- ScNi2Si2 [I4/mmm]: r2SCAN meta-GGA formation energy -0.81 eV/atom
- Sr2ZnO2(SeO4) [P21/c]: r2SCAN meta-GGA density 4.38 g/cm³, energy above competing phases 38 meV/atom, cohesive energy 4.47 eV/atom
- TiMo2Fe [F-43m]: r2SCAN meta-GGA bulk modulus 192 GPa
- VB2O4 [Cc]: r2SCAN+U density 3.42 g/cm³, energy above competing phases 86 meV/atom
- AgGaS2 [P21/c], (001) surface: r2SCAN meta-GGA (remark: perhaps lowered by a distortion) surface energy 0.35 J/m2
- ZnSnSe2 [I4/mcm]: r2SCAN+rVV10 magnetic moment 0.00 μB/atom
- Mn3Zn2Ga [P-3m1]: r2SCAN meta-GGA density 7.14 g/cm³, energy above competing phases 15 meV/atom, cohesive energy 2.72 eV/atom, states at Fermi level 0.28 per eV per atom
- NbO [Pm-3m], element: Li: r2SCAN meta-GGA mean binding energy of Li in the voids 0.17 eV, mean voltage on filling with Li 0.17 V, swelling on filling with Li 5.2 %, energy above rivals once filled with Li 198 meV per atom
- Bi2RuO5(O2) [P-1]: r2SCAN+rVV10 computed band gap 0.00 eV
- BiAuO2 [C2/m]: r2SCAN meta-GGA bulk modulus 39 GPa
- Fe7Al8 [Cmmm]: r2SCAN meta-GGA volume 13.1 Å³/atom
- LiMnAs (001) surface [P4/nmm]: r2SCAN meta-GGA surface energy 0.50 J/m2
- CoGaNb4Te4 [Ibam], double counting: fixed, bands: pbesol, kelvin: 600: PBEsol+DMFT at 600 K with a fixed double counting magnetic ions' share of the states at the poorer edge of the gap by DMFT, taken as 0 if there is no gap or a wide band sets it 0.00 %
- Rb5Li5CdMn4Se10 [Cm]: HSE06 hybrid DFT computed least direct gap 2.94 eV
- TbInSiO5 [P21/c]: r2SCAN meta-GGA (remark: 4f levels left out) computed least direct gap 4.12 eV
- Ni2W2O9 [Cmc21]: r2SCAN+U gain of the lowest order found, collinear or not, over the try's own 0.0 meV per magnetic atom, gain of a non-collinear order with the crystal held 0.0 meV per magnetic atom, gain of a non-collinear order over the lowest collinear one 0.0 meV per magnetic atom, gain of a non-coplanar order over the lowest flat or collinear one 0.0 meV per magnetic atom, lead of the lowest order, collinear or not, over parallel spins 87 meV per magnetic atom, magnetisation with spins free to turn 0.00 T